When MoWTa(110) [No. 107] (4.5 Å thin film) is calculated with DFT (PBE) (remark: doubtful: it includes the strain energy of another functional's geometry), the surface energy is 3.11 J/m2.
We ran DFT (r2SCAN) on anatase-type IrO2(110) (4.1 Å thin film) and found that its surface energy is 2.07 J/m2.
When α-SrSi2(001) (4.9 Å thin film) is calculated with PET-OMAD-S (machine-learned potential), the surface energy is 0.83 J/m2.
We ran DFT (PBE) on WRhO2S2(010) [No. 65] (4.0 Å thin film) (remark: doubtful: it includes the strain energy of another functional's geometry) and found that its surface energy is 1.24 J/m2.
When ordered Mg0.5Zn0.5O(11-20) [No. 156] (9.9 Å thin film) is calculated with PW91, the surface energy is 1.27 J/m2.
When the (110) surface of Ni3In2Bi2 [C2/m] (4.0 Å film) is calculated with DFT (PBE), the surface energy is 0.69 J/m2.
When ordered PtGe0.5Si0.5(100) [No. 31] (7.3 Å thin film) is calculated with DFT (PBEsol), the surface energy is 1.54 J/m2.
When the (11-20) surface of Sn2CGe [R3m] (7.7 Å film) is calculated with DFT-LDA, the surface energy is 0.73 J/m2.